DFT results

r2SCAN run on Zr₃C₂Cl₂ (R3̄m, #166) finished: total magnetic moment per atom = 0.00 μB per atom
HSE06 run on vanadium monoxide (VO) (Pmmn, #59), temperature: 300 finished: proportion of heat-carrying phonon scattering due to 4-phonon interactions at 300 K (Peierls-Boltzmann equation, HSE06 hybrid functional) = 6.4 %, phonon mean-free-path at a normalised accumulated thermal conductivity of 0.5 at 300 K (Peierls–Boltzmann equation, HSE06) = 69.8 nm